Calculated properties

Task: estimate the GGA-PBEsol result for GaAl2As3 (space group No. 6).
Answer: formation energy -0.4 eV per atom

Q: What does HSE give for a neutral missing Si atom (site 1 of 2) in MgRh2Zn3Si2 (space group No. 156) (32-atom cell)?
A: The density of states within about 0.4 eV of the Fermi level is 0.201 states/eV per atom.

Q: What does GGA-PBEsol give for the (11-20) HgGe2S2 surface (space group No. 166) (3.6 Å film)?
A: The electron affinity is 4.7 eV.

Task: estimate the AM05 result for a neutral Sc-on-Zn antisite defect in Sc2HfZn6 (space group No. 191) (27-atom cell).
Answer: density of states within about 0.4 eV of the Fermi level 0.637 states/eV per atom

Q: What does r²SCAN give for RhPt5 (space group Cmmm)?
A: The density of states within about 0.2 eV of the Fermi level is 1.779 states/eV per atom.

Task: estimate the GGA-PBEsol result for the (11-20) surface of NbCrGaC (space group P63mc) (6.0 Å film).
Answer: work function 3.8 eV

Task: estimate the HSE result for the (100) HgGeSe surface (space group No. 11) (15.7 Å film) (remark: doubtful).
Answer: work function 4.1 eV

Task: estimate the HSE result for the (11-20) surface of HfZr2TiN4 (space group P3m1) (7.7 Å film).
Answer: calculated band gap 0.0 eV

Task: estimate the HSE result for a (010) film of Hf2CuGe (about 8 Å thick (on the ordered crystal's own axes)).
Answer: calculated band gap 0.0 eV

Task: estimate the LDA result for the (11-20) VMo2CrN4 surface (space group No. 156) (5.5 Å film).
Answer: work function 4.6 eV

Task: estimate the rev-vdW-DF2 result for the (010) InGaNAs surface (space group No. 8) (9.2 Å film).
Answer: electron affinity 4.6 eV

Task: estimate the GGA-PBEsol result for a neutral missing Al atom (site 4 of 5) in Al5PAs2Sb2 (space group No. 160) (70-atom cell, from the pure elements) (remark: doubtful).
Answer: formation energy 3.3 eV

Task: estimate the GGA-PBEsol result for the (10-10) YAuO2 surface (space group No. 166) (10.2 Å film).
Answer: surface energy 1.8 J/m²

Q: What does r²SCAN give for a Hf dopant on a La site in La2IrIn8 (space group No. 65) (1 in 6)?
A: The substitution energy is 2.1 eV.

Task: estimate the r²SCAN result for a Cd dopant on a Li site in ordered K2.5Li0.5Sb (space group No. 166) (1 in 4).
Answer: lattice constant a 6.020 Å, lattice constant c 29.35 Å, mean distance from the doped site to its 2 nearest neighbours 2.714 Å and change in volume per atom 1.361 %

Task: estimate the BEEF-vdW result for the (11-20) vanadium digermanide surface (space group No. 180) (8.7 Å film) (remark: doubtful: it includes the strain energy of another functional's geometry).
Answer: surface energy 1.3 J/m²

Task: estimate the r2SCANh result for a Ga dopant on a Bi site in bismuth oxyselenide (space group No. 139) (10% Ga).
Answer: calculated widest gap near the Fermi level 1.467 eV and calculated gap between filled and empty levels 1.467 eV

Task: estimate the GGA-PBEsol result for the (101) ScHf4Rh5 surface (space group No. 123) (6.3 Å film).
Answer: calculated band gap 0.0 eV

Task: estimate the r2SCAN+rVV10 result for Be substituting for Pt in PtCoO2 (space group R-3m) (1 in 7).
Answer: density of states within about 0.4 eV of the Fermi level 0.102 states/eV per atom

Task: estimate the PET-MAD-S 1.6+D3(BJ) (machine-learned potential) result for BiSbS3 (space group No. 12).
Answer: volume 25 Å³ per atom

Q: What does GGA-PBEsol give for Mg3PdAu (space group No. 63) (remark: without LO-TO splitting)?
A: The highest zone-center phonon is 301 cm⁻¹.

Task: estimate the PET-OMat-S (machine-learned potential) result for a Fe dopant on a Ni site (site 3 of 4) in Hf2Ni9Al (space group No. 123) (1 in 36).
Answer: substitution energy 0.9 eV

Q: What does r²SCAN give for a neutral missing Mg atom in Mg2LaZn4 (space group No. 139) (28-atom cell)?
A: The density of states within about 0.4 eV of the Fermi level is 0.424 states/eV per atom.

Q: What does LDA give for the (11-20) ordered CdS0.5Se0.5 surface (space group No. 156) (6.3 Å film)?
A: The calculated smallest direct gap is 1.777 eV.

Q: What does r²SCAN give for the (001) Mg8AuAl2 surface (space group No. 71) (21.4 Å film)?
A: The density of states within about 0.2 eV of the Fermi level is 0.362 states/eV per atom.

Task: estimate the GGA-PBEsol result for neutral interstitial Cu in MgZnCo4S8 (space group No. 216) (28-atom cell) (remark: doubtful).
Answer: net spin moment of the cell 0.194 μB and largest spin moment on one atom 0.045 μB

Q: What does LDA give for neutral interstitial H in potassium astatide (space group No. 225) (32-atom cell)?
A: The net spin moment of the cell is 1 μB.

Task: estimate the GGA-PBEsol result for a neutral missing Ru atom (site 3 of 4) in TaRu2RhAl2 (space group No. 99) (48-atom cell).
Answer: density of states within about 0.4 eV of the Fermi level 0.561 states/eV per atom

Q: What does r2SCAN+rVV10 give for a Bi dopant on a Fe site in iron indium selenide (space group No. 82) (1 in 5)?
A: The net spin moment of the cell is 15 μB and the largest spin moment on one atom is 3.337 μB.

Task: estimate the LDA result for the (110) In2AlP3 surface (space group No. 36) (4.0 Å film).
Answer: ionization energy 5.9 eV

Q: What does HSE give for Mg3ZrCu4 (space group No. 166)?
A: The calculated band gap is 0.0 eV.

Task: estimate the r²SCAN result for MoNi2Cu (space group No. 123).
Answer: lattice constant a 2.607 Å, lattice constant c 7.019 Å, density 9.642 g/cm³, mean distance to the nearest neighbour 2.513 Å and shortest distance between two atoms 2.482 Å